{"compound": "AgAlS₂", "space_group": "P3m1, trigonal", "method": "MS1", "calculated widest gap in the density of states around E_F [eV]": 2.337, "calculated energy separation between the highest filled and lowest empty states [eV]": 2.337, "lab value": "AgAlS2 (chalcopyrite, I-42d): band gap 3.13 eV"}
{"compound": "(110)-oriented Ca₂LaCu₄Ga₂ surface", "space_group": "C2/m, monoclinic", "system": "t_film = 7.8 Å", "method": "PET-OMat-S (machine-learned potential)", "surface energy σ [J/m²]": 0.94}